First-principles data

Al$_8$SiO$_{14}$ (space group Pmc2$_1$) / r2SCAN / elastic constant (C11) 366 GPa / elastic constant (C12) 99.4 GPa / elastic constant (C13) 73.9 GPa / elastic constant (C22) 152 GPa / elastic constant (C23) 68.3 GPa / elastic constant (C33) 198 GPa
CrCo$_2$S$_4$ (space group Imma) / r2SCAN and HSE06 / highest polar longitudinal frequency 405 cm-1
CrInO$_3$ (space group R$\bar{3}$) / r2SCAN+U and HSE06 / electronic permittivity 4.57 / ionic permittivity 6.77 / refractive index 2.14 / birefringence 0.042 / reflectance below the gap 0.132 / electronic polarisability 7.28 Å³ per formula unit
calcium metavanadate (space group C2/m), T = 300 K / r2SCAN / lattice thermal conductivity 4.1 W/(m K) / isotopically pure lattice thermal conductivity 4.1 W/(m K) / lattice thermal conductivity in 100 nm grains 3.5 W/(m K) / lattice thermal diffusivity 1.7 mm²/s / isochoric heat capacity 2.46 MJ/(m³ K) / heat capacity weighted anharmonic linewidth percent of frequency 3.7
ordered ZnSe$_{0.25}$S$_{0.75}$ (space group P$\bar{4}$3m) / r2SCAN / elastic constant (C11) 103 GPa / elastic constant (C12) 61.1 GPa / elastic constant (C44) 47.5 GPa
SnCoNb half-Heusler / r2SCAN / highest polar longitudinal frequency 316 cm-1
gallium(III) selenide (space group I4$_1$md), electron carriers / r2SCAN+SOC / Seebeck coefficient at 300 K (doping 1e+18 per cm³) -522 μV/K / Seebeck coefficient at 300 K (doping 1e+19 per cm³) -326 μV/K / Seebeck coefficient at 300 K (doping 1e+20 per cm³) -147 μV/K / Seebeck coefficient at 300 K (doping 1e+21 per cm³) -48 μV/K
pyrite-type silicon diarsenide (space group Pa$\bar{3}$) / HSE06+SOC / undoped carriers of each sign (300 K) 7.9e+20 per cm³ / undoped carriers of each sign (600 K) 8.1e+20 per cm³ / undoped carriers of each sign (900 K) 8.4e+20 per cm³
MnP-type NiSi (space group Pnma), Ni 2p core level, reference: NiAl, in space group 221 / r2SCAN / binding energy from the Fermi level 853.60 eV / binding energy shift 0.80 eV / initial state part of the shift 0.77 eV / screening part of the shift 0.03 eV
SrCuSbTe3 (space group P21/m) / r2SCAN+SOC (remark: The undoped crystal's own electrons and holes change the coefficient by 10 μV/K or more up to 10¹⁹ per cm³ at 600 K and up to 10²⁰ at 900 K, and the second set's often at heavier doping and lower temperature too. Those values, of which some even have their sign reversed, hang on the gap, and on giving electrons and holes the same relaxation time. r2SCAN usually makes a gap too narrow. HSE06 gives these bands a gap of 0.89 eV) / undoped Seebeck coefficient (best conducting, 300 K) -252 μV/K / undoped Seebeck coefficient (best conducting, 600 K) -89 μV/K / undoped Seebeck coefficient (best conducting, 900 K) -37 μV/K / undoped Seebeck coefficient (second, 300 K) -796 μV/K / undoped Seebeck coefficient (second, 600 K) -469 μV/K / undoped Seebeck coefficient (second, 900 K) -366 μV/K
Sn$_2$CaO$_5$ (space group Cmcm), T = 600 K / r2SCAN / cubic forces at classical thermal displacements percent of harmonic 20 / four phonon percent of heat carrying phonons scattering 23 / tunnelling percent of conductivity 22
Ag$_2$SiSe$_3$ (space group Cmc2$_1$) / r2SCAN and r2SCAN+rVV10 (remark: signs depend on the cell's orientation) / ions' part of the Pockels coefficient (r51) 2.20 pm/V / ions' part of the Pockels coefficient (r13) 1.27 pm/V / ions' part of the Pockels coefficient (r33) -1.50 pm/V / ions' part of the Pockels coefficient (r23) 0.98 pm/V / ions' part of the Pockels coefficient (r42) 0.39 pm/V